1. SnSi5C4Ge2 (P3m1, no. 156), Ga incorporated on the Si sublattice (site 3 of 5), 20% Ga: DFT-LDA average DOS within approximately ±0.4 eV of the Fermi level 0.114 states/eV per atom